- calcium monosilicide (CaSi) (Cmcm), V_Ca–V_Si complex: DFT (r2SCAN) (remark: this method missed its lab check on diffusion in compounds; a lower path may exist; uses lower magnetic states in which it wasn't relaxed) migration barrier along the a axis 2.54 eV, diffusion activation energy Q along the a axis, defect formation plus migration, stoichiometric composition at 300 °C 4.68 eV, activation energy for migration along [010] 2.54 eV, b-axis diffusion activation energy, E_f + E_m, stoichiometric crystal at 300 °C 4.68 eV
- vacancy on the O sublattice at the 180° ferroelectric domain wall on (100) in polar orthorhombic (Pca2₁) Hf₀.₅Zr₀.₅O₂, with the tetragonal pattern kept and the polar layers in register, cations ordered in planes that alternate along c, charge +2, defect at (0.25, 0.75, 0.25) of the non-polar parent's cell, 3-fold O site, one defect per 51 Å² of wall: r2SCAN on r2SCAN+rVV10 geometries (remark: not checked against measurements; the defect changes its form as the wall passes; a layer can be half reversed, so the wall's places are only nominal; the periodic cell distorts the wall's potential step; the wall slides freely from some places; the fixed cell favours places midway through a step; uncorrected for its images' field, which can attract the wall) energy of attraction between the defect and the domain wall (negative if they repel) 0.750 eV